Calculated properties

According to GGA-PBE, Ba2TiRuO6 [P4/mmm, #123] (remark: doubtful: the k-mesh, or the interpolation on it, may be too coarse) has a spin polarisation in the vicinity of the Fermi level of 3.64 % and a largest on-site spin moment of 0.670 μ_B.
According to GGA-PBEsol, CoPtCu [Imm2, #44] has a spin polarisation in the vicinity of the Fermi level of -64.06 % and a largest on-site spin moment of 1.775 μ_B.
According to GGA-PBEsol, Mn2Fe2Pt2CoNi [Pc, #7] ((2,2) superlattice) has a spin polarisation in the vicinity of the Fermi level of 0.91 % and a largest on-site spin moment of 2.828 μ_B.
At the GGA-PBEsol level, FeCo2Ni [P4/mmm, #123] (remark: doubtful) shows a spin polarisation in the vicinity of the Fermi level of -42.25 %.
At the GGA-PBE level, Fe2CoNiB4 [Pm, #6] ((2,2) superlattice) (remark: doubtful: the average over energy may be far from the value at the Fermi level itself, and can even change the other way) shows a spin polarisation in the vicinity of the Fermi level of -37.82 %.